Simulation summary

PBE+D3 run on indium(II) telluride, two-dimensional (2D) nanosheet finished: ionization potential = 5.00 eV